Calculated properties

Compound	Symmetry	System	Functional	Remark	Result
IrPt4	I4/m	(001) surface, film thickness 7.9 Å	LDA	doubtful: it includes the strain energy of another functional's geometry	surface energy 2.82 J/m2
In6P4SbAs	C2	-	PET-MAD-S 1.6 (machine-learned potential)	-	shear modulus (Hill average) 27.28 GPa; Young's modulus (Hill average) 70.94 GPa; highest zone-centre vibration of the computed cell 313.8 cm⁻¹; energy of mixing from In3P2As and In3P2Sb in the C2221 structure 3.965 meV/atom
Ga2AlSb3	Imm2	(100) surface, 6.5 Å film	PBEsol+D3(BJ)	doubtful: it includes the strain energy of another functional's geometry	surface energy 0.87 J/m2
ordered Mg0.5Zn0.5O	R-3m	neutral missing Zn atom (V_Zn), relative to the pure elements, supercell of 28 atoms	GGA-PBE	-	formation energy 4.65 eV
CoPt2Si6	Immm	-	GGA-PBEsol	-	density 7.784 g/cm³; mean distance to the nearest neighbour 2.345 Å; lattice constant a 3.903 Å; lattice constant b 5.719 Å; lattice constant c 11.81 Å; mean distance from Pt to its 8 nearest neighbours 2.483 Å
ordered Sn0.125Si0.875C	Cm	-	LDA	-	calculated widest gap near the Fermi level 1.768 eV; calculated gap between filled and empty levels 1.768 eV
MoGeSi	I4mm	(110) surface, film thickness 9.2 Å	r²SCAN	-	work function 4.19 eV
NiCoAl	F-43m	(110) surface, film thickness 3.9 Å	LDA	-	work function 4.51 eV
ordered SnS0.5Se0.5	Pmn21	(100) surface, film thickness 8.2 Å	HSE	-	electron affinity 3.97 eV
CoNiAl2	P4/mmm	-	LDA	-	magnetic moment 0.12 μB/atom
HfZrTi2Si4Ge4	P2	-	PET-OMat-S (machine-learned potential)	-	bulk modulus 118 GPa
LiBr	I4/mmm	neutral Br vacancy, under +2% of biaxial strain in the (001) plane, 32-atom cell, Br-rich	MACE-MPA-0+D3(BJ) (machine-learned potential)	-	formation energy 3.31 eV